First-principles data

| Formula | Symmetry | Case | Method | Remark | Result |
|---|---|---|---|---|---|
| ferroelectric orthorhombic HfO₂ | - | defect pair of a substitutional Al impurity at the Hf site and a substitutional Al impurity at the Hf site, charge -1, spin 1/2, about C1 symmetry, nucleus: O with 1 Al at 1.86 Å and 1 Hf at 2.20 Å, with the most spin | r²SCAN on HSE06 geometries | this charge is never the stable one; the electron may be partly the host's own; in a test radical the isotropic part was over 25% off the all-electron value | ¹⁷O A_iso -89.3 MHz; uniaxial hyperfine constant b of the oxygen-17 nucleus (A∥ = a + 2b) -107 MHz |
| corundum (Al₂O₃) | - | defect pair of a substitutional Ca impurity at the Al site and a substitutional Hf impurity at the Al site, charge -1, spin 1/2, about C3 symmetry, nucleus: O with 3 Al at 1.83 to 1.97 Å and 1 Hf at 2.06 Å, 2.06 Å from the atom with the most spin, mean of 3 alike | r²SCAN on HSE06 geometries | in a test radical the isotropic part was over 25% off the all-electron value | ¹⁷O A_iso -2.07 MHz; uniaxial hyperfine constant b of the oxygen-17 nucleus (A∥ = a + 2b) -2.93 MHz |
| monoclinic ZrO₂ | #14 | defect pair of a substitutional Ge impurity at the Zr site and a substitutional Hf impurity at the Zr site, charge +1, spin 1/2, about C1 symmetry, nucleus: O with 1 Hf at 2.13 Å and 2 Zr at 2.21 to 2.22 Å, with the most spin | DD-PBE0 on HSE06 geometries | - | ¹⁷O A_iso -45.3 MHz; uniaxial hyperfine constant b of the oxygen-17 nucleus (A∥ = a + 2b) -115 MHz; ¹⁷O nuclear quadrupole coupling e²Qq/h -12.2 MHz; net unpaired spin inside the atomic Voronoi polyhedron 0.741 electrons |